Computed values

When hexagonal Y3IrI3 (P6_3/mcm) is calculated with r²SCAN+rVV10, the total magnetic moment per atom is 0.00 μB per atom.

When the Hf-Ni-Be compound Hf$_{6}$Ni$_{8}$Be$_{15}$ (#225) is calculated with r²SCAN, the total magnetic moment per atom is 0.00 μB per atom.

When Zr2CN (R-3m) is calculated with r²SCAN+rVV10, the total magnetic moment per atom is 0.00 μB per atom.

When zinc-blende gallium antimonide (#216) is calculated with r²SCAN, the total magnetic moment per atom is 0.00 μB per atom.

We ran r²SCAN on VB$_{3}$O$_{7}$ (#1) and found that its total magnetic moment per atom is 0.00 μB per atom.

We ran r²SCAN on the Sr-Cu-Ga compound SrCuGa (#194) and found that its total magnetic moment per atom is 0.00 μB per atom.

We ran r²SCAN on the Y-Rh-Zn compound YRh$_{2}$Zn (#123) and found that its total magnetic moment per atom is 0.00 μB per atom.

When ordered Hf$_{1.5}$Ti$_{0.5}$NCl$_{2}$ (#156) is calculated with r²SCAN+rVV10, the total magnetic moment per atom is 0.00 μB per atom.

We ran r²SCAN on the nickel beryllium hydride Ni$_{3}$BeH (#123) and found that its total magnetic moment per atom is 0.00 μB per atom.

When the scandium palladium hydride ScPd$_{5}$H$_{4}$ (#5) is calculated with r²SCAN, the total magnetic moment per atom is 0.00 μB per atom.

When the Pd-Al compound PdAl$_{2}$ (#225) is calculated with r²SCAN+rVV10, the total magnetic moment per atom is 0.00 μB per atom.

When the niobium tungsten sulfide NbWS (#129) is calculated with r²SCAN, the total magnetic moment per atom is 0.00 μB per atom.

We ran r²SCAN+rVV10 on AgBi(IO$_{3}$)$_{4}$ (#9) and found that its total magnetic moment per atom is 0.00 μB per atom.

When BiSbO$_{2}$I$_{2}$ (#8) is calculated with r²SCAN, the total magnetic moment per atom is 0.00 μB per atom.

We ran r²SCAN on SrAlTcO6 (F-43m) and found that its total magnetic moment per atom is 0.00 μB per atom.

We ran r²SCAN+rVV10 on NaAlTe2 (I-4m2) and found that its total magnetic moment per atom is 0.00 μB per atom.